Calculated properties

With DFT (r2SCAN), we obtain for Cl trapped at a vacancy of Zr in ZrSi2 (Cmcm) (Cl next to 3 Zr and 7 Si, host Si displaced off the lattice sites, including the vacancy's formation, Cl taken from Cl2 gas, removed Zr referred to the pure element) (remark: not checked against measurements) an energy of solution ΔE_sol (ZPE not included) of 5.22 eV and a heat of solution with zero-point correction of 5.23 eV.
Calculations on polar orthorhombic (Pca21) Hf₀.₅Zr₀.₅O₂ with Be on 3.12% of the cation sites and compensating vacancies on 1.56% of the O sites (epitaxial constraint: polar phase (001), biaxial strain +2%, orientation of lowest energy for this phase, 1 SQS, Zr₁₆Hf₁₅BeO₆₃) with DFT (LDA) (remark: not checked against measurements) yield a pseudocubic short-axis length of 4.935 angstrom, an intermediate-length cell edge in the pseudocubic setting of 5.095 angstrom and a longest pseudocubic lattice constant of 5.294 angstrom.
With TASK on r²SCAN geometries, we obtain for Si₃Ge:Ga (P-4m2, [Ga] = 1.9×10²⁰ cm⁻³, 0.521% of Si sites) (chemically ordered alloy, neutral supercell dopants, site coordinated by 2 Si + 2 Ge, host r2SCAN lattice constants, mm2 site symmetry, SOC neglected) (remark: the same calculation in HSE06 missed its lab check; another form is close in energy, and other methods may prefer it) a theoretical doped-minus-undoped band gap difference using the host-like band edges of -0.034 eV.
With DFT (r2SCAN), we obtain for Mo migration by the interstitial mechanism in zinc-blende GaAs (F-43m) (path: the lowest for long-range travel, charge 0) (remark: a change of spin could lower the barrier; this method missed its lab check) an energy barrier to migration with the cell volume changed hydrostatically by -1.5% of 1.371 eV, an energy barrier to migration with the cell volume changed hydrostatically by +1.5% of 1.116 eV, an activation energy for migration in the most favorable orientation, (001) biaxial strain of -2% of 1.349 eV, an activation energy for migration in the most favorable orientation, (001) biaxial strain of +2% of 0.992 eV, an activation energy for migration in the most favorable orientation, uniaxially stressed along [110] to -1% strain of 1.247 eV and an activation energy for migration in the most favorable orientation, uniaxially stressed along [110] to +1% strain of 1.168 eV.